First-principles data

HSE06 with spin-orbit coupling run on Mo3NaCs2O9F3 (space group R3) finished: theoretical band gap = 4.24 eV
HSE06 hybrid DFT run on Na3FeAs2 (space group Ibam) finished: theoretical band gap = 1.32 eV
HSE06 hybrid DFT run on CuLiP2N4 (space group I-4) finished: theoretical band gap = 3.25 eV
r²SCAN+U run on Mn2Sr5O9 (space group C2/m) finished: theoretical band gap = 1.87 eV
HSE06 hybrid DFT run on NiCs2O3 (space group Cmcm) finished: theoretical band gap = 1.82 eV
HSE06 hybrid DFT run on Ag3K3As2 (space group R-3m) finished: theoretical band gap = 1.64 eV
r2SCAN meta-GGA run on Au16Cs15 (space group Pmm2) finished: theoretical band gap = 0.00 eV
DFT (PBEsol) run on W4Ta2Hf (space group R-3m) finished: theoretical band gap = 0.00 eV
r2SCAN meta-GGA run on PdFeYAs2 (space group P3m1) finished: theoretical band gap = 0.00 eV
r²SCAN+rVV10 run on SbSeS (space group C2/m), without spin polarization finished: theoretical band gap = 0.41 eV
r2SCAN meta-GGA run on Mn3YO5 (space group P63/mmc) finished: theoretical band gap = 0.50 eV
r2SCAN meta-GGA run on CrAu2LuS4 (space group C2/c) finished: theoretical band gap = 1.16 eV
an optimally tuned hybrid run on Mg2SiO4 (space group P1) finished: theoretical band gap = 6.29 eV [observed: Mg2SiO4 (forsterite, olivine, Pnma): band gap 8.8 eV (approximate)]
r²SCAN+rVV10 run on AlMn3As3 (space group P42/mnm) finished: theoretical band gap = 0.73 eV
r²SCAN+rVV10 run on ZrMgAs2Se6 (space group P-3m1) finished: theoretical band gap = 0.15 eV
HSE06 hybrid DFT run on V2CaO6 (space group Cmce) finished: theoretical band gap = 4.54 eV